First-principles data

Compound; System; Functional; Result
oxygen atom adsorbed on the (100) surface of tungsten; 1.2 O atoms per nm², energetically preferred site; rev-vdW-DF2; "height of O above the clean surface's top atoms 1.47 Å; distance from O to the nearest W 1.95 Å; Bader charge of O -1.02 e"
Ru(0001) with subsurface interstitial O; adsorbate density 10.5 O nm⁻² (6/cell), lowest-energy position of the weakest-bound atom for depths from 2.15 to 4.3 Å, remaining adsorbates on the surface; rev-vdW-DF2; "height of O above the clean surface's top atoms -3.48 Å; distance from O to the nearest Ru 1.89 Å; distance from O to the nearest other O of the layer 5.57 Å; Bader charge of O -0.92 e"